Calculated properties

We ran LDA+U on Co3LaB2 (P6/mmm) and found that its density of electronic states g(E) within roughly 0.4 eV on either side of the Fermi level is 0.596 states/eV per atom. We ran DFT-HSE06 on TiSr2GeO6 (Fm-3m) and found that its calculated band gap is 4.5 eV.